Computed values

We ran RPBE on C49 ZrSi2 (remark: not checked against measurements) and found that its electron-phonon interaction constant lambda is 0.218, its λtr along the a axis is 0.216, its b-axis transport EPC constant is 0.221, its c-axis transport electron–phonon coupling constant is 0.213 and its logarithmic average phonon frequency ω_log is 26.3 meV.
We ran DFT-r2SCAN on CaZn5 (P6/mmm) (remark: not checked against measurements) and found that its electron-phonon interaction constant lambda is 0.437, its λtr along the a axis is 0.443, its c-axis transport electron–phonon coupling constant is 0.382 and its logarithmic average phonon frequency ω_log is 12.9 meV.